Compound  Case  Method  Remark  Shortest interfacial Si-Mo bond, adsorbate Si to substrate Mo [Å]
SiH3 on clean Mo(110)  coverage 0.89 per nm², intact  vdW-DF2  at best metastable, as a reacted form is lower in r2SCAN+rVV10  2.56